DFT results

1. baddeleyite-type hafnium oxide, interstitial Fe atom, charge +3, spin 3/2, about Ci symmetry, nucleus: Hf with 7 O at 2.03 to 2.23 Å, 3.01 Å from the atom with the most spin, mean of 2 alike: PBEsol on HSE06 geometries (remark: hardly checked against measurements for such a metal; the isotropic part lacks core polarization) ¹⁷⁷Hf Fermi contact hyperfine interaction 5.81 MHz, ¹⁷⁷Hf anisotropic hyperfine parameter b (A∥ = a + 2b) 0.56 MHz